DFT results

rev-vdW-DF2 run on isolated V atom adsorbed on the bare Ta termination of θ-TaN(0001) finished: distance to the nearest Ta atom (at the easiest hop's saddle) = 2.55 Å, height above the clean surface's outermost atom (at the easiest hop's saddle) = 2.02 Å, Bader charge (at the easiest hop's saddle) = 0.15 e, magnitude of its Hirshfeld spin moment (at the easiest hop's saddle) = 2.44 μB
r²SCAN+rVV10 run on single Os adatom on the Ta(110) surface finished: distance to the nearest Ta atom (at the easiest hop's saddle) = 2.38 Å, height above the clean surface's outermost atom (at the easiest hop's saddle) = 1.76 Å, Bader charge (at the easiest hop's saddle) = -1.13 e, magnitude of its Hirshfeld spin moment (at the easiest hop's saddle) = 0.00 μB